Simulation summary

Task: estimate the LDA result for ruthenium at the Σ17 (410)[001] symmetric tilt grain boundary in fcc copper (on Cu sites, solute coverage 1.26 atoms/nm²) (remark: the functionals differ on the solute's moment).
Answer: magnetic moment of the Ru solute 0.00 μB